Computed values

The reaction O-H* + HfCpCl3 → O-Hf(C5H5)Cl2* + HCl (HfCpCl3 = trichloro(cyclopentadienyl)hafnium) at a full inhibitor layer of (dimethylamino)trimethylsilane (bound by SiMe3(NMe2) + H* → SiC3H9* + C2H7N; 2.8 per nm²), less one molecule per cell, on a-SiO₂ with an OH site density of 4.1 sites/nm² (10 Pa gas pressure, 1.45 nm² cell) was studied in transition-state theory on HSE06-D3(BJ)//r2SCAN+rVV10 (remark: not checked against measurements; one patch of a glass that a learned potential made; the slab has a lower form; with estimated vibrations), where its log10 of the net rate per site in s⁻¹, ignoring competing reactions (150 °C) equals -1.1, its log10 of the net rate per site in s⁻¹, ignoring competing reactions (250 °C) equals -1.2 and its log10 of the net rate per site in s⁻¹, ignoring competing reactions (350 °C) equals -1.3.